zincblende GaAs (F-43m, no. 216), Ga<sub>As</sub>-O<sub>As</sub>, charge -1, atom: As with 4 Ga at 2.43 to 2.48 Å, 3.9 Å from the defect by PBEsol ΔSCF on r2SCAN geometries (remark: such values missed their lab check; one k-point can split like atoms by about 0.3 eV) => ΔBE(As 3d) vs. defect-free bulk -0.34 eV